{"formula": "tetragonal SnCuSb2", "sg": "#122", "case": "(110)-oriented surface, thickness t = 4.3 Å", "xc": "HSE06", "work function [eV]": 4.66}
{"formula": "Ta5Sn", "sg": "Cmmm", "case": "(010) surface, 6.8 Å film", "xc": "PBEsol", "work function [eV]": 5.11}
{"formula": "monoclinic Nb2Zr3N5", "sg": "#12", "case": "(110)-oriented surface, thickness t = 12.0 Å", "xc": "PBEsol", "work function [eV]": 3.51}
{"formula": "tetragonal Ni5Ru4V4", "sg": "#87", "case": "(101)-oriented surface, thickness t = 10.4 Å", "xc": "HSE06", "work function [eV]": 4.18}